Within PET-OMAD-S (machine-learned potential), a neutral Ca-on-Hf antisite in CaMgHf2P4 [P4/mmm] (64-atom cell, from the pure elements) is found to have an energy of formation of 0.85 eV.
A neutral phosphorus self-interstitial in rhombohedral Al₂NP [R3m, no. 160] (28-atom supercell, referenced to the pure elements) was studied in MACE-MPA-0 (machine-learned potential), where its energy of formation equals 1.52 eV.
The (11-20) surface of TaNbC2 [P-6m2] (7.3 Å film) was studied in LDA, where its electronic DOS in a window of about ±0.2 eV centered on the Fermi energy equals 0.517 states/eV per atom.
The (010) surface of HfWO4 [Pmmm] (17.1 Å film) was studied in PBE, where its electronic DOS in a window of about ±0.2 eV centered on the Fermi energy equals 0.638 states/eV per atom.